First-principles data

formula; space group; case; lab value; method; result
platinum(IV) selenide (PtSe₂); No. 14; -; -; HSE12; calculated smallest direct gap 2.281 eV
C₂Cl₆Se; No. 11; at p = 3 GPa; -; evGW0@r²SCAN; calculated smallest direct gap 3.505 eV
chalcopyrite zinc germanium diarsenide; -; +3% (100) biaxial strain; unstrained ZnGeAs2 (chalcopyrite, I-42d): band gap = 1.15 eV (300 K); PBEsol0; calculated smallest direct gap 1.061 eV
calcium silicofluoride (CaSiF₆); No. 148; ε_[0001] = -1%, uniaxial; -; hybrid DFT (HSE06); "calculated smallest direct gap 9.759 eV; median energy of the optical transitions 20.04 eV"
Bi₂Sb₄SeTe₈; No. 8; +2.4% (001) biaxial strain; -; HSE06+D3; "calculated smallest direct gap 0.480 eV; energy relative to the unstrained cell 8.253 meV/atom; mean in-plane stress, positive in tension 1.663 GPa"
CdK₂SiTe₄; No. 121; +1% (110) biaxial strain; -; hybrid DFT (HSE06); "calculated smallest direct gap 1.951 eV; energy relative to the unstrained cell 0.877 meV/atom; mean in-plane stress, positive in tension 0.409 GPa"
NaLiMgZrSe4; P2/m; -0.5% uniaxial strain along [100]; -; hybrid DFT (HSE06); "calculated smallest direct gap 1.321 eV; hole mass (harmonic mean over directions) 0.465 m_e; energy relative to the unstrained cell 0.147 meV/atom; uniaxial stress, positive in tension -0.407 GPa"
LiCs₂NF₆; No. 225; at p = 3 GPa; -; hybrid DFT (HSE06); calculated smallest direct gap 4.333 eV
Sn₄Se₅S₃; No. 6; -; -; HSE06+D3(BJ); calculated smallest direct gap 1.405 eV
KCsAs₃; No. 69; at the lattice parameters of CsKSb₃; -; DFT (r2SCAN); calculated smallest direct gap 0.783 eV
RbSeO₂F; No. 11; +0.8% (001) biaxial strain; -; HSE03; calculated smallest direct gap 4.946 eV
oxide argyrodite Li₆PO₅Br; -; +1% (001) biaxial strain; -; DD-PBE0; calculated smallest direct gap 8.624 eV